First-principles data

When Rh2S6SiZn [Imma, #74] is calculated with DFT (r2SCAN), the calculated electronic band gap is 1.1 eV. We ran DFT (r2SCAN) on GaHfN2 [Cm, #8] and found that its calculated electronic band gap is 0.0 eV. When rhombohedral F3Fe [R-3c, #167] is calculated with r2SCAN+U+rVV10, the calculated electronic band gap is 4.1 eV. We ran HSE06+D3 on GeSe6Y2Zr [P2/c, #13] and found that its calculated electronic band gap is 0.9 eV.